First-principles data

Calculations on an O atom (bonded to 1 In, 1 Ga and 1 Zn at 1.86 to 2.21 Å) in a-InGaZnO4 (sample 4, generated by quenching, no defect introduced) with r²SCAN with semicore states (remark: such values missed their lab check; a learned potential made the glass) yield a ¹⁷O C_Q of -3.01 MHz.

Calculations on an O atom (bonded to 3 In and 1 Ga at 1.85 to 2.46 Å) in amorphous In-Ga-Zn-O (In:Ga:Zn = 3:2:1) (sample 1, generated by quenching, no defect introduced) with LAK on r²SCAN geometries (remark: such values missed their lab check; a learned potential made the glass) yield a ¹⁷O C_Q of 3.00 MHz.

With LAK on r²SCAN geometries, we obtain for an O atom (bonded to 2 In, 1 Ga and 1 Zn; 3.55 Å from the defect) at an O vacancy holding one H (charge +1; as H on metal; the missing O was bonded to 3 In; nearest metals In at 2.1 Å, In at 2.1 Å, In at 2.1 Å, Ga at 3.5 Å and In at 3.8 Å) in amorphous In-Ga-Zn-O (In:Ga:Zn = 3:1:1) (remark: such values missed their lab check; a learned potential made the glass) a ¹⁷O C_Q of 2.48 MHz.

With r²SCAN, we obtain for an O atom (bonded to 2 In and 1 Ga; 3.05 Å from the defect) at an O vacancy (charge 0; the missing O was bonded to 3 In; nearest metals In at 1.3 Å, In at 2.2 Å, In at 3.0 Å, Zn at 3.3 Å and In at 3.3 Å) in amorphous In-Ga-Zn-O (In:Ga:Zn = 5:1:6) (remark: such values missed their lab check; a learned potential made the glass; includes a lasting rearrangement of the glass) a ¹⁷O C_Q of 6.00 MHz and a quadrupole asymmetry parameter η of 0.09.

Calculations on an O atom (bonded to 1 In and 3 Zn; 2.89 Å from the defect) at interstitial H (charge -1; as H on metal; nearest metals Zn at 1.6 Å, Zn at 1.9 Å, Zn at 2.6 Å, Ga at 2.8 Å and Zn at 3.2 Å) in amorphous In-Ga-Zn-O (In:Ga:Zn = 1:1:2) with r²SCAN (remark: such values missed their lab check; a learned potential made the glass; usually not the lowest form at this charge; the sign means little, as η is near 1) yield a ¹⁷O C_Q of 2.66 MHz and a quadrupole asymmetry parameter η of 0.98.

Calculations on an O atom (bonded to 2 In and 1 Ga; 2.74 Å from the defect) at an O vacancy holding one H (charge +1; as H on metal; the missing O was bonded to 1 In and 2 Ga; nearest metals Ga at 2.1 Å, Ga at 2.5 Å, In at 3.1 Å, Ga at 3.2 Å and Ga at 3.6 Å) in amorphous In-Ga mixed oxide with a molar In-to-Ga ratio of 2:1 with LAK on r²SCAN geometries (remark: such values missed their lab check; a learned potential made the glass) yield a ¹⁷O C_Q of 5.31 MHz.

Calculations on an O atom (bonded to 4 In; to 3 In without the defect; 3.24 Å from the defect) at interstitial H (charge -1; as H on metal; nearest metals In at 1.9 Å, In at 1.9 Å, In at 2.7 Å, In at 2.7 Å and In at 3.4 Å) in a-In2O3 with LAK on r²SCAN geometries (remark: such values missed their lab check; a learned potential made the glass; usually not the lowest form at this charge; includes a lasting rearrangement of the glass) yield a ¹⁷O C_Q of -2.08 MHz.

Calculations on an O atom (bonded to 3 Ga; 3.01 Å from the defect) (the lower in coupling of 2 such) at an O vacancy holding two H (charge 0; as two H on metals; the missing O was bonded to 3 Ga; nearest metals Ga at 1.8 Å, Ga at 1.8 Å, Ga at 2.5 Å, Ga at 3.1 Å and Ga at 3.5 Å) in amorphous Ga2O3 with HSE06 on r²SCAN geometries (remark: such values missed their lab check; a learned potential made the glass) yield a ¹⁷O C_Q of 5.76 MHz.

Calculations on an O atom (bonded to 1 In and 3 Zn at 1.96 to 2.14 Å) in amorphous In-Ga-Zn oxide (In:Ga:Zn = 3:1:2) (defect-free, quenched sample 4) with LAK on r²SCAN geometries (remark: such values missed their lab check; a learned potential made the glass) yield a ¹⁷O C_Q of 3.18 MHz.

Calculations on an O atom (bonded to 2 In and 1 Zn; 3.09 Å from the defect) at interstitial H (charge -1; as H on metal; nearest metals Zn at 1.6 Å, Zn at 1.9 Å, Zn at 2.1 Å, Zn at 2.3 Å and Zn at 3.0 Å) in amorphous In-Ga-Zn oxide (In:Ga:Zn = 2:1:3) with HSE06 on r²SCAN geometries (remark: such values missed their lab check; a learned potential made the glass; usually not the lowest form at this charge) yield a ¹⁷O C_Q of 4.42 MHz.

Calculations on an O atom (neighbours Ga at 1.82 Å (which has 4 O), Zn at 1.99 Å (5 O), In at 2.08 Å (6 O); 3.38 Å from the defect) at an O vacancy (charge 0; the missing O was bonded to 1 In and 2 Ga; nearest metals Ga at 1.5 Å, In at 1.7 Å, Ga at 2.9 Å, In at 3.0 Å and Zn at 3.2 Å) in amorphous In-Ga-Zn oxide (In:Ga:Zn = 4:2:3) with HSE06 on r²SCAN geometries (remark: such values missed their lab check; a learned potential made the glass) yield a ¹⁷O C_Q of 5.06 MHz and a quadrupole asymmetry parameter η of 0.46.

With HSE06 on r²SCAN geometries, we obtain for an O atom (bonded to 2 In and 3 Zn; 3.88 Å from the defect) at interstitial H (charge -1; as a hydroxyl; nearest metals In at 2.6 Å, Zn at 2.7 Å, In at 2.8 Å, Zn at 2.8 Å and Zn at 2.9 Å) in amorphous In-Zn mixed oxide with a molar In-to-Zn ratio of 1:2 (remark: such values missed their lab check; a learned potential made the glass; metals trap two of the electrons, and in HSE06 such forms are almost never as stable as charge +1; includes a lasting rearrangement of the glass) a ¹⁷O C_Q of -3.35 MHz.

Calculations on an O atom (bonded to 1 In and 3 Zn; 2.50 Å from the defect) at interstitial H (charge -1; as H on metal; nearest metals Zn at 1.6 Å, Zn at 1.7 Å, Zn at 2.6 Å, Zn at 2.6 Å and Zn at 2.8 Å) in amorphous In-Zn oxide (In:Zn = 1:3) with HSE06 on r²SCAN geometries (remark: such values missed their lab check; a learned potential made the glass; usually not the lowest form at this charge; includes a lasting rearrangement of the glass) yield a ¹⁷O C_Q of -2.74 MHz.

Calculations on an O atom (bonded to 3 In and 1 Ga; 3.60 Å from the defect) at an O vacancy (charge +2; the missing O was bonded to 3 In and 1 Zn; nearest metals Zn at 2.1 Å, In at 2.4 Å, In at 2.7 Å, In at 2.8 Å and Ga at 3.2 Å) in amorphous In-Ga-Zn oxide (In:Ga:Zn = 4:1:1) with HSE06 on r²SCAN geometries (remark: such values missed their lab check; a learned potential made the glass; includes a lasting rearrangement of the glass) yield a ¹⁷O C_Q of 2.94 MHz.

With HSE06 on r²SCAN geometries, we obtain for an O atom (bonded to 2 In and 2 Zn at 1.90 to 2.51 Å) in amorphous In-Ga-Zn-O (In:Ga:Zn = 1:1:4) (sample 2, generated by quenching, no defect introduced) (remark: such values missed their lab check; a learned potential made the glass; the sign means little, as η is near 1) a ¹⁷O C_Q of -2.76 MHz.

With HSE06 on r²SCAN geometries, we obtain for an O atom (bonded to 3 In; 3.75 Å from the defect) at interstitial H (charge -1; as a hydroxyl; nearest metals Zn at 2.6 Å, In at 2.7 Å, In at 2.8 Å, In at 3.0 Å and Ga at 3.2 Å) in amorphous In-Ga-Zn oxide (In:Ga:Zn = 2:2:1) (remark: such values missed their lab check; a learned potential made the glass; metals trap two of the electrons, and in HSE06 such forms are almost never as stable as charge +1; includes a lasting rearrangement of the glass) a ¹⁷O C_Q of 5.55 MHz.

With HSE06 on r²SCAN geometries, we obtain for an O atom (bonded to 3 Ga; 3.34 Å from the defect) at an O vacancy (charge 0; the missing O was bonded to 2 Ga and 1 Zn; nearest metals Ga at 1.4 Å, Ga at 1.5 Å, Zn at 2.1 Å, Ga at 2.8 Å and Ga at 3.7 Å) in amorphous In-Ga-Zn-O (In:Ga:Zn = 2:1:1) (remark: such values missed their lab check; a learned potential made the glass) a ¹⁷O C_Q of 6.11 MHz.